Calculations on one impact of a neutral 5 eV F atom on a-SiO<sub>2</sub> surface model carrying 1.4 free OH per square nanometre (incident along the normal, aimed at a point 0.1 Å from the highest Si atom, on a line that passes 1.28 Å from O at the top and 1.96 Å from H 0.1 Å above the top, slab at 0 K) with r2SCAN molecular dynamics (remark: the total energy wasn't well conserved; one trajectory, not a mean; a learned potential made the glass) yield an energy of the most energetic O recoil in the target of 1.66 eV, an energy of the most energetic Si recoil in the target of 0.74 eV and an energy of the most energetic H recoil in the target of 0.26 eV.